DFT-r2SCAN run on W5Cr (C2/m, #12), (100) slab, 9.3 Å slab finished: mean NN distance = 2.592 Å, z_max − z_min of the slab's atomic positions = 7.482 Å, minimum interatomic distance = 2.506 Å
DFT (LDA) run on Hf5In2 (P-1, #2), Pb_{In} center, substitution level 1/8 (remark: doubtful: it includes the strain energy of another functional's geometry) finished: substitution energy = 0.35 eV
DFT-r2SCAN run on Co2NiAl3 (P4/mmm, #123), neutral V_{Al} center (next to 4 Co and 4 Ni), 24-atom supercell finished: electronic DOS in a window of about ±0.4 eV centered on the Fermi energy = 0.447 states/eV per atom
DFT-PBEsol run on Rh2O3(II)-type Al2O3, Cd_{Al} center, substitution level 1/16 finished: cell parameter a = 7.115 Å, lattice parameter b = 4.854 Å, c-axis length = 4.993 Å, ⟨d_NN⟩ (dopant site, 6-fold coordination) = 2.171 Å, atomic volume change ΔΩ/Ω_0 = 2.977 %
HSEsol run on Ba2SrAg3O6 (C2/m) finished: computed E_gap = 0.00 eV
PBEsol+DMFT run on La3Cu2BiO8 (P4mm, #99) finished: maximum long-time d-shell magnetic moment in the paramagnetic phase = 0.369 μB, largest instantaneous d-electron local moment = 0.911 μB
TM run on NpO2 (Fm-3m, #225), Y_{Np} center, substitution level 1/8 finished: total magnetization of the cell = 20 μB, maximum spin magnetic moment on a single atom = 2.927 μB
DFT-HSE06 run on La3Cu (Pnma, #62), Co_{Cu} center, 25% Co doping finished: electronic DOS in a window of about ±0.4 eV centered on the Fermi energy = 0.954 states/eV per atom
DFT-PBEsol run on NiVO4 (C2/c, #15) finished: θ_D from elastic constants = 498.5 K
PET-OMat-S (machine-learned potential) run on TiFeNiAl (F-43m, #216), neutral V_{Fe} center, 32-atom cell, chemical potentials of the pure elements finished: formation energy = 0.74 eV
DFT-r2SCAN run on CaMgLa4Se3S3 (P2/m, #10) finished: electronic DOS in a window of about ±0.4 eV centered on the Fermi energy = 0.368 states/eV per atom, energy relative to the composition-weighted average of CaMgLa4S6 and CaMgLa4Se6 in their P2/m forms = 23.39 meV atom⁻¹
r2SCAN+SOC run on Ba2Mg4In3Ga (P-4m2, #115), neutral B_{i} center, 30-atom supercell finished: electronic DOS in a window of about ±0.4 eV centered on the Fermi energy = 0.524 states/eV per atom
DFT-PBEsol run on Mg3Nb6O11 (P-3m1, #164), Cu_{Mg} center (4-fold site), substitution level 1/6 (remark: doubtful) finished: total magnetization of the cell = 0.350 μB, maximum spin magnetic moment on a single atom = 0.063 μB
r2SCAN+rVV10 run on Ba2RhNi (R3m), (11-20) surface, 4.2 Å film finished: electronic DOS in a window of about ±0.2 eV centered on the Fermi energy = 0.711 states/eV per atom, spin polarisation in the vicinity of the Fermi level = -23.23 %, maximum spin magnetic moment on a single atom = 0.685 μB
DFT-PBEsol run on Ni3Au2Zn3 (P-4m2, #115), Li_{Au} center (next to 4 Ni and 8 Zn), 12.5% Li doping (remark: doubtful: the k-mesh, or the interpolation on it, may be too coarse) finished: electronic DOS in a window of about ±0.4 eV centered on the Fermi energy = 0.572 states/eV per atom
SevenNet-l3i5 (machine-learned potential) run on Zr3MoRh2 (P-3m1), Au substituting for Rh (site 1 of 3), 1 in 12 finished: substitution energy = 0.77 eV
WC run on Ag2CuZn3 (Cmmm), (010) surface, 12.6 Å film finished: electronic DOS in a window of about ±0.2 eV centered on the Fermi energy = 0.268 states/eV per atom
DFT-PBEsol run on In2Ga2N3As (Cm), neutral In vacancy (next to 2 N), 32-atom cell finished: electronic DOS in a window of about ±0.4 eV centered on the Fermi energy = 0.082 states/eV per atom
DFT-r2SCAN run on MnCoGa (I4mm, #107) finished: electronic DOS in a window of about ±0.2 eV centered on the Fermi energy = 0.177 states/eV per atom, mean magnitude of the group velocity on the Fermi surface = 9.340 10⁵ m/s, spin polarisation in the vicinity of the Fermi level = 91.12 %, maximum spin magnetic moment on a single atom = 3.624 μB
DFT-r2SCAN run on HfZrTi2S8, Sb_{Ti} center in a sheet, substitution level 1/6 (remark: doubtful) finished: substitution energy = 4.07 eV
r2SCAN+rVV10 run on MnAuO3 (P21/m, #11), (100) slab, 13.3 Å slab (remark: not the ground state) finished: maximum spin magnetic moment on a single atom = 3.366 μB
AM05 run on ScFeSi (P4/nmm), neutral Sc interstitial, 24-atom cell finished: electronic DOS in a window of about ±0.4 eV centered on the Fermi energy = 0.770 states/eV per atom
DFT-PBEsol run on Ca2Ru2O7 (I41/amd), Se substituting for O (next to 4 Ca), 1 in 28 finished: electronic DOS in a window of about ±0.4 eV centered on the Fermi energy = 0.553 states/eV per atom
DFT-r2SCAN run on Ga6PAs5 (P31m, #157), Sn_{As} center (site 2 of 2), substitution level 1/15 (remark: doubtful) finished: substitution energy = 1.88 eV